- Ti3Pd5 (P4/mmm), Mg substituting for Ti (next to 10 Pd and 4 Ti), 1 in 12: AM05 (remark: doubtful: it includes the strain energy of another functional's geometry) energy of substitution 0.78 eV
- TiPdSi2 (#31), germanium at the silicon position (Ge_Si) (next to 4 Pd, 4 Si and 3 Ti), 1/16 substitution: DFT (PBE) (remark: doubtful: it includes the strain energy of another functional's geometry) energy of substitution 0.45 eV
- CuAu-ordered Ga2SbAs (P-4m2), Zn substituting for Ga, 1 in 16: DFT (PBE) (remark: doubtful) energy of substitution 0.34 eV
- Al6P2AsSb3 (#25), ruthenium at the aluminum position (Ru_Al) (site 5 of 6), 1/24 substitution: MACE-MPA-0 (machine-learned potential) energy of substitution 1.40 eV
- SrAg2AlSb (#107), barium at the strontium position (Ba_Sr), 1/5 substitution: DFT (PBEsol) (remark: doubtful: it includes the strain energy of another functional's geometry) energy of substitution -0.06 eV
- H2ZnSiO4 (Pm), Al substituting for Si, 1 in 4: WC (remark: doubtful: it includes the strain energy of another functional's geometry) energy of substitution 0.40 eV
- layered hexagonal AlN, oxygen at the nitrogen position (O_N), 1/24 substitution: SevenNet-l3i5 (machine-learned potential) energy of substitution -1.10 eV
- ordered In0.5Ga0.5S (#31), phosphorus at the sulfur position (P_S) (next to 2 Ga and 1 In), 1/16 substitution: DFT (PBE) (remark: doubtful: it includes the strain energy of another functional's geometry) energy of substitution 2.08 eV
- WCoSi4 (#123), manganese at the cobalt position (Mn_Co), 1/4 substitution: DFT (PBEsol) energy of substitution 0.57 eV
- Mo4S4SeTe3 (Cm), V substituting for Mo (next to 4 S and 2 Se), 1 in 8: PBE+D3(BJ) energy of substitution -0.25 eV
- LiCl (#71), sulfur at the chlorine position (S_Cl), +1.5% biaxial strain in the (110) plane, 1/27 doping: DFT (PBEsol) energy of substitution 3.37 eV
- ordered PtNiSi0.5Ge1.5 (#6), zinc at the platinum position (Zn_Pt) (next to 5 Ge, 4 Ni and 1 Si), 1/8 substitution: PET-OMat-S (machine-learned potential) energy of substitution 1.64 eV
- chalcopyrite-type ZnSnSb2, indium at the tin position (In_Sn), 1/8 substitution: PET-OMat-S (machine-learned potential) energy of substitution 0.03 eV
- ThAu2Al2 (Cmme), Cd substituting for Au (5-fold site), 1 in 12: r2SCAN+D3(BJ) energy of substitution 1.67 eV
- rock-salt ZnO (Fm-3m), Cu substituting for Zn, 1 in 16: MACE-MPA-0+D3(BJ) (machine-learned potential) energy of substitution 2.07 eV
- NbMoN2 (P-6m2), W substituting for Mo, 1 in 9: MACE-MPA-0 (machine-learned potential) energy of substitution 0.00 eV